Computed values

r2SCAN+rVV10 on rescaled rev-vdW-DF2 geometries run on substitutional As on the Ti site 4.2 Å below the Si-terminated C49-TiSi2(021) surface, a < c < b setting (remark: the same calculation in rev-vdW-DF2 missed its lab check on pure metals; the real surface would probably be partly covered by its own adatoms; reference state: metastable, as a structure with a displaced host atom lies lower) finished: segregation energy relative to the equivalent site 4.5 Å below the surface (negative if this site is favored) = 0.27 eV